First-principles data

C10H4Cl2N4S4 (P21/c) | rVV10 | mean radius of the first coordination shell around the chlorine site: 1.727 Å
RbZn2Cl5 (C2) | HSE06 | mean radius of the first coordination shell around the chlorine site: 2.285 Å
C10Cl8 (octachloronaphthalene) (P21/c) | HSE06+D3 | mean radius of the first coordination shell around the chlorine site: 1.702 Å
C6H2Cl4 (P21/c) | rVV10 | mean radius of the first coordination shell around the chlorine site: 1.739 Å
GeCl4 (germanium(IV) chloride) (C2/c) | HSE06+D3 | mean radius of the first coordination shell around the chlorine site: 2.111 Å
Cs2KInCl4 (Cm) | r2SCAN | mean radius of the first coordination shell around the chlorine site: 3.175 Å